Calculated properties

Q: What does HSE06-D3(BJ)//r²SCAN+rVV10 give for the etch step (*O)2HfF2 + HCl(g) → (*O)HfClF2···*OH (HCl adding across the Hf-O back bond; once the site has reacted with 1 HF; Hf in place of the reacting Si atom; the site also has a dative bond to *OH) on (101)-oriented α-cristobalite SiO2 with 4.9 single surface silanol groups per square nanometer (1.63 nm² supercell) (remark: not checked against measurements)?
A: The adsorption energy ΔE_ads of the unreacted species (more negative = more strongly bound) is -0.38 eV, the reaction energy from separated reactants to product is -0.55 eV and the ΔE_rxn (separated reactants → product, best site found) is -0.65 eV.

Q: What does rev-vdW-DF2//r²SCAN+rVV10 give for the etch step (*Si)(*SiH)SiCl2 + Cl2(g) → (*SiH)SiCl3 + *SiCl (Cl2 breaking the Si-Si back bond; once the site has reacted with 1 HCl) on hydrogen-terminated silicon (110) with one Si-H bond per top-layer atom (1.25 nm² supercell) (remark: not checked against measurements)?
A: The adsorption energy ΔE_ads of the unreacted species (more negative = more strongly bound) is -0.26 eV and the reaction energy from separated reactants to product is -4.02 eV.